Calculated properties

formula & space group & system & functional & conduction band minimum below the vacuum level [eV] \\
\hline
1T-PtSe2 & P-3m1 & sheet, 1 layer & DFT-LDA & 4.6 \\